Calculated properties

## CsLaPbF<sub>6</sub> [No. 150], P3 ordering, 40% unlike pairs
PET-MAD-S 1.6 (machine-learned potential) results
transverse speed of sound in a polycrystal: 1.895 km/s
elastic Debye temperature: 243.7 K